DFT results

| crystal | case | functional | remark | core-level C 1s binding energy (from the vacuum level of the adsorbate-free surface, calibrated to one measured line) [eV] |
|---|---|---|---|---|
| α-cristobalite SiO2(101) with 4.9 single silanols per nm² | C atom (in C2H7NSi; bonded to 3 H and N; one of 2 alike) of the adsorbed product of the step O-SiH(NMe2)2* + H → O-SiH(NMe2)* + HNMe2 (earlier: SiH(NMe2)3 binds at O-H and loses NMe2 as HNMe2), coverage 0.61 per nm² | r2SCAN ΔSCF on r2SCAN+rVV10 geometries | its lab check passed, but had no case like this; the product may have lower forms | 291.35 |